Simulation summary

| Formula | System | Method | Remark | Smallest bond length d(Mo–Mo) [Å] | Length of the longest molybdenum–molybdenum bond [Å] | Molybdenum–zinc bond distance to the adsorbate [Å] |
|---|---|---|---|---|---|---|
| clean Mo(110) | surface Mo atom (bonded to 10 Mo, and to Zn of the adsorbate; level with the adsorbate-free surface's top heavy atom; one of 3 alike) beside reacted ZnMe2 (split into CH3Zn (on Mo) and CH3 (on Mo)), adsorbate coverage of 0.89 per nm² | r²SCAN+rVV10 | other products may be lower | 2.65 | 3.17 | 2.73 |